CGa3N3Si [No. 31]
functional: HSE06
computed band gap: 3.5 eV

Mo4Nb3Ti2 [No. 139], (109)-oriented surface
functional: r²SCAN
workfunction: 4.6 eV

AlGa3Hf2 [No. 65]
functional: r²SCAN
density: 9.54 g/cm3
energy relative to competing phases: 26 meV atom⁻¹
cohesive energy of the solid: 4.62 eV per atom
N(E_F): 0.29 per eV per atom

O6ThTi2 [No. 15]
functional: HSE06
computed lowest direct bandgap: 5.06 eV
computed E_g (with SOC): 4.87 eV